* intermetallic CoAl7 in P-6m2, No. 187, neutral vacant Al site (site 1 of 4), 32-atom supercell, Al-rich conditions: PBEsol formation energy E_f 1.95 eV
* Mg2CdZnO4 in Pm, neutral O vacancy (next to 1 Cd, 1 Mg and 2 Zn), 32-atom cell, from the pure elements: PBE formation energy E_f 3.37 eV
* Ti2PtZn in P4mm: PBE ΔH_f -0.54 eV per atom
* manganese iron boride MnFeB2, film with its surfaces parallel to the (100) planes, slab thickness of about 7 Å, indexed in the ordered cell, Fe atoms nearest the surface replaced with Ru: PBE calculated energy band gap 0.00 eV